Crystal & System & Functional & Remark & Effective Hubbard correlation energy U of the defect [eV] \\
\hline
O at an interstitial site in amorphous In-Ga-Zn oxide (In:Ga:Zn = 3:1:1 at. ratio) & site that forms a peroxide in charge state 0, with one O bonded to In at 2.19 and 2.24 Å and the other to Zn at 2.05 Å and In at 2.21 and 2.22 Å & DFT (r2SCAN) & a learned potential made the glass; not checked against measurements, and a related check on crystals missed; a single hole may be bound too weakly; one site in one model & -0.02 \\